DFT results

compound, symmetry, system, functional, result
Zr₂TiVC₄(112̄0), "R3m, #160", thickness t = 4.7 Å, r2SCAN, surface energy 3.34 J/m²
Au4Cu5Zn, C2/m, "(010) surface, 3.9 Å film", r2SCAN, calculated band gap 0.00 eV